Simulation summary

| formula | space group | case | functional | remark | result |
|---|---|---|---|---|---|
| Co5Sn7 | I4mm, tetragonal | Fe_{Co} center (9-fold site), site fraction 1/15 | GGA-PBEsol | - | density of states within about 0.4 eV of the Fermi level 0.663 states/eV per atom |
| Sc5TiAs6 | C2/m, monoclinic | Vac_{As}^0 center (site 1 of 2), supercell of 36 atoms | LDA | - | density of states within about 0.4 eV of the Fermi level 0.406 states/eV per atom |
| TaIr5(100) surface | Cmmm, orthorhombic | film thickness 7.7 Å | r2SCAN+SOC | - | density of states within about 0.2 eV of the Fermi level 1.016 states/eV per atom |
| Ag7Cu3(110) surface | P4/mmm, tetragonal | film thickness 8.1 Å | HISS | - | density of states within about 0.2 eV of the Fermi level 0.253 states/eV per atom |
| Pd4Cu3As | I4/mmm, tetragonal | Pd_{Cu}^0 center (next to 1 As, 5 Cu and 8 Pd), 32-site supercell, all Δμ = 0 relative to the elemental phases | GGA-PBEsol | - | formation energy 0.13 eV |
| Ag3In4Sn | P3m1, trigonal | In_{Sn}^0 center, 32-site supercell, all Δμ = 0 relative to the elemental phases | SOGGA11 | doubtful: it includes the strain energy of another functional's geometry | formation energy 0.03 eV |
| ordered Hg0.5Zn0.5S0.5Te0.5 | P63mc, hexagonal | As_{Te} center, site fraction 1/8 | r²SCAN | - | computed gap between filled and empty levels 0.000 eV |
| CsRbPdH4 | P-4n2, tetragonal | - | r²SCAN | - | formation energy -0.35 eV per atom |
| Ba3SeO6 | R-3, rhombohedral | Cs_{Ba} center (6-fold site), site fraction 1/9 | WC | doubtful: it includes the strain energy of another functional's geometry | substitution energy 4.47 eV |
| Ba2Sc2O5 | P4/mmm, tetragonal | - | evGW@r2SCAN | - | computed widest gap near the Fermi level 3.109 eV; computed gap between filled and empty levels 3.109 eV |
| GaBAs2 | P3m1, trigonal | Zn_{Ga} center, site fraction 1/9 | r²SCAN | doubtful: the k-points may have missed a band edge, or a crossing of bands | computed widest gap near the Fermi level 0.429 eV |
| Mg6Rh2Pd | P-3m1, trigonal | - | r²SCAN | - | density of states within about 0.4 eV of the Fermi level 0.319 states/eV per atom |